compound & symmetry & case & theory & result \\
\hline
BaAgTeF & #129 & - & r2SCAN+rVV10 & (001) surface energy (lowest-energy termination) 0.66 J m⁻² \\
L12 FeNi3 & - & double counting: fixed, kelvin: 600 & r2SCAN+DMFT at 600 K with a fixed double counting & DMFT magnetic-ion character of the band-edge states (lesser of the two edge values, 0 if there is no gap or a broad band defines it) 0.00 % \\
Ca2Ti2O5Cl2 & #139 & - & r2SCAN+rVV10 & net magnetization 0.0 μB per atom \\
MnFe6Ge & #225 & - & r2SCAN & net magnetization 1.3 μB per atom \\